DFT results

[r²SCAN] tetragonal Ni₆SiTe₂ (space group I4mm): Js = 0.020 T, degree of spin polarisation at the Fermi energy = 1 %
[r²SCAN+U] tetragonal Mg₃₀NiAlO₃₂ (space group P4/mmm): Js = 0.020 T
[r²SCAN] cubic TiNbVAl (space group F4̄3m): Js = 0.18 T, degree of spin polarisation at the Fermi energy = -99 %
[r²SCAN+rVV10] Tl2HgNpI6 (space group R3): Js = 0.075 T